Computed values

Q: What does r²SCAN give for a (110) slab of monoclinic La5Co2 in C2/c (outermost layer La, subsurface Co)?
A: The mean in-plane tensile surface stress is 0.3 N/m.

Q: What does r²SCAN give for a (001) slab of monoclinic Nb2O2F3 in C2/c (outermost layer F, subsurface O)?
A: The mean in-plane tensile surface stress is -1.3 N/m.

Task: estimate the r²SCAN result for a (001) slab of tetragonal Gd5Au2Sb in I4/mcm (outermost layer a half layer of Sb, subsurface 2 Gd).
Answer: mean in-plane tensile surface stress 0.1 N/m

Task: estimate the r²SCAN result for the (20-1) surface of monoclinic NiCo2Se4 in C2/m (ending in Se over Co).
Answer: mean in-plane tensile surface stress 1.3 N/m

Task: estimate the r2SCAN+rVV10 result for a (001) slab of monoclinic rhenium(VI) oxytetrafluoride (ReOF4) in C2/c (outermost layer O, subsurface F and ReF2).
Answer: mean in-plane tensile surface stress 0.1 N/m

Task: estimate the r²SCAN result for a (011) slab of orthorhombic ruthenium monosilicide (RuSi) in Immm (outermost layer Si, subsurface Ru).
Answer: mean in-plane tensile surface stress 3.3 N/m

Q: What does r²SCAN give for a (110) slab of tetragonal AlTiN2 in P4/mmm (outermost layer AlTiN2, subsurface AlTiN2)?
A: The mean in-plane tensile surface stress is 4.6 N/m.

Task: estimate the r²SCAN result for a (112) slab of tetragonal MnPd6In in P4/mmm (outermost layer MnPd6In, subsurface MnPd6In).
Answer: mean in-plane tensile surface stress 1.8 N/m

Task: estimate the r²SCAN result for a (010) slab of orthorhombic VRh2Zn in Pmmm (outermost layer a half layer of Rh, subsurface Zn).
Answer: mean in-plane tensile surface stress 2.3 N/m

Task: estimate the r²SCAN result for a (010) slab of orthorhombic Sc3Co2Ge3 in Cmcm (outermost layer 2 Sc, subsurface 2 Ge).
Answer: mean in-plane tensile surface stress 1.0 N/m

Q: What does r²SCAN give for a (110) slab of cubic Ti4ON3 in Pm-3m (outermost layer a half layer of Ti2N2, subsurface Ti2ON)?
A: The mean in-plane tensile surface stress is 2.6 N/m.

Q: What does r2SCAN+rVV10 give for the (010) surface of Ba5In4Te4S7 in Imm2 (ending in Te over In)?
A: The mean in-plane tensile surface stress is 0.2 N/m.

Task: estimate the r²SCAN result for a (111) slab of cubic Ti2NiIr in Fm-3m (outermost layer a half layer of Ni, subsurface Ti).
Answer: mean in-plane tensile surface stress 2.8 N/m

Q: What does r²SCAN give for a (0001) slab of hexagonal titanium (Ti) in P6/mmm (outermost layer a half layer of Ti, subsurface 2 Ti)?
A: The mean in-plane tensile surface stress is 1.2 N/m.

Task: estimate the r2SCAN+rVV10 result for a (021) slab of orthorhombic In2Te in Cmcm (outermost layer Te, subsurface In).
Answer: mean in-plane tensile surface stress 0.0 N/m

Task: estimate the r²SCAN result for a (101) slab of tetragonal sodium thiophosphate in P-421c (outermost layer a half layer of Na, subsurface Na).
Answer: mean in-plane tensile surface stress 0.6 N/m

Q: What does r²SCAN give for a (101) slab of tetragonal ErCo2B2 in I4/mmm (outermost layer a half layer of Er, subsurface Co)?
A: The mean in-plane tensile surface stress is 1.0 N/m.

Task: estimate the r²SCAN result for a (130) slab of orthorhombic BaNiZrS3 in Cmcm (outermost layer Ni, subsurface Ba).
Answer: mean in-plane tensile surface stress 0.7 N/m

Q: What does r²SCAN give for the (111) surface of C15 LaRh2 in Fd-3m (ending in half a plane of Rh over La)?
A: The mean in-plane tensile surface stress is 2.7 N/m.

Q: What does r²SCAN give for a (0001) slab of rhombohedral TiNbC2 in R-3m (outermost layer a half layer of Ti, subsurface C)?
A: The mean in-plane tensile surface stress is -1.2 N/m.

Task: estimate the r²SCAN result for a (100) slab of tetragonal TlPrMo2O8 in P4/nnc (outermost layer 2 O, subsurface 2 O and TlPrMo2) (remark: 4f levels left out).
Answer: mean in-plane tensile surface stress 1.1 N/m

Task: estimate the r²SCAN result for a (110) slab of tetragonal chromium dihydride (CrH2) in I4/mmm (outermost layer a half layer of H, subsurface Cr).
Answer: mean in-plane tensile surface stress 1.6 N/m

Q: What does r²SCAN give for the (100) surface of YNiSb in F-43m (ending in half a plane of Ni over YSb)?
A: The mean in-plane tensile surface stress is 0.1 N/m.

Q: What does r²SCAN give for a (01-12) slab of rhombohedral Ca10Al6Ge9 in R-3m (outermost layer Al, subsurface Ge)?
A: The mean in-plane tensile surface stress is 0.4 N/m.